First-principles data

Within DFT-r2SCAN, AgCuB₂Se₄ (P222₁, #17) is found to have a density of 5.84 g/cm³, an energy above competing phases of 78 meV/atom and a cohesive energy of 3.78 eV/atom.
scandium carbodiimide (R3̄c, #167) was studied in r²SCAN+rVV10, where its density equals 2.38 g/cm³, its energy above competing phases equals -56 meV/atom and its cohesive energy equals 6.38 eV/atom.
TlBaTiNbO₆ (R3m, #160) was studied in DFT-r2SCAN, where its density equals 7.14 g/cm³, its energy above competing phases equals 52 meV/atom and its cohesive energy equals 6.06 eV/atom.
Sn7As6Te (R-3) was studied in DFT-r2SCAN, where its density equals 6.73 g/cm³, its cohesive energy equals 3.08 eV/atom and its states at Fermi level equals 0.38 per eV per atom.
Hf2Pt2InSb (I-42d) was studied in DFT-r2SCAN, where its density equals 12.81 g/cm³, its energy above competing phases equals -115 meV/atom and its cohesive energy equals 5.90 eV/atom.
BaEuF4 (I41/amd) was studied in DFT-r2SCAN, where its density equals 5.62 g/cm³, its energy above competing phases equals 12 meV/atom and its cohesive energy equals 5.41 eV/atom.
delafossite silver cobaltite (R3̄m, #166) was studied in r²SCAN+U, where its density equals 7.57 g/cm³ and its energy above competing phases equals -84 meV/atom.
takedaite (tricalcium borate) was studied in DFT-r2SCAN, where its density equals 3.12 g/cm³, its energy above competing phases equals -52 meV/atom and its cohesive energy equals 6.39 eV/atom. Experiment gives it a density of 3.1 g/cm³ (takedaite, measured specific gravity).
Within DFT-r2SCAN, MgIn (I4₁/a, #88) (spin-paired calculation) is found to have a density of 4.82 g/cm³, a cohesive energy of 2.15 eV/atom and a states at Fermi level of 0.327 per eV per atom.
Within r²SCAN+U, SrCrO₂ (P4/mmm, #123) is found to have a density of 5.22 g/cm³ and an energy above competing phases of 37 meV/atom.
SrCaMg₄BiSb₃ (P3m1, #156) was studied in DFT-r2SCAN, where its density equals 4.45 g/cm³, its energy above competing phases equals 3 meV/atom and its cohesive energy equals 2.93 eV/atom.
Within r²SCAN+rVV10, InSn₂Sb (I4̄2d, #122) is found to have a density of 5.59 g/cm³, an energy above competing phases of 114 meV/atom, a cohesive energy of 3.08 eV/atom and a states at Fermi level of 0.01 per eV per atom.
Within DFT-PBEsol, Fr2ZrO3 (Cmce) is found to have a density of 6.41 g/cm³ and an energy above competing phases of 66 meV/atom.
Within DFT-r2SCAN, Li₃Zn (Pm3̄m, #221) is found to have a density of 2.16 g/cm³, a cohesive energy of 1.61 eV/atom and a states at Fermi level of 0.392 per eV per atom.
CuCdSi₃Sb₅ (P1, #1) was studied in r²SCAN+rVV10, where its density equals 5.24 g/cm³, its energy above competing phases equals 143 meV/atom and its cohesive energy equals 3.27 eV/atom.
Within DFT-r2SCAN, ScBe₆C₄ (R3̄m, #166) is found to have a density of 2.84 g/cm³, an energy above competing phases of 49 meV/atom, a cohesive energy of 5.52 eV/atom and a states at Fermi level of 0.17 per eV per atom.